DFT-PBE run on B20 CoSi, (001) surface, d_slab = 4.4 Å finished: work function Φ = 4.49 eV; vs observed: CoSi (P213): work function 4.87 eV (polycrystal)
DFT-PBEsol run on PdAu2 in I4/mmm, (001) surface, 18.1 Å film finished: work function Φ = 5.36 eV
DFT-PBEsol run on ordered Ba0.1Sr0.1Ca0.8 in P4/m, (110) surface, d_slab = 12.4 Å finished: work function Φ = 2.75 eV
DFT-r2SCAN run on NiSi2 in Fm-3m, (110) surface, d_slab = 15.2 Å finished: work function Φ = 4.65 eV; vs observed: NiSi2 (Fm-3m): work function 5.03 eV